DFT results

When ordered Ga₀.₇₅Al₀.₂₅P₀.₂₅As₀.₇₅ in P3m1 ((0001) in-plane biaxial strain of +2%, no out-of-plane cell relaxation) is calculated with r²SCAN, the lowest optical phonon at the zone centre (negative if imaginary) is 53.58 cm⁻¹.